formula, theory, result
Pnma LaRhO3 (110) covered by Pnma SrZnO2 (001), r2SCAN+rVV10, work of separation per unit area 1.52 J/m²; smallest cross-interface atomic separation 2.02 angstrom; dipole potential step across the interface 1.09 eV
F-43m ZnSe (110) covered by I-42d CuAlSe2 (110), r2SCAN+rVV10, work of separation per unit interface area 1.11 J/m²; min. cross-interface atomic distance 2.39 angstrom; potential energy step across the interfacial dipole layer 0.22 eV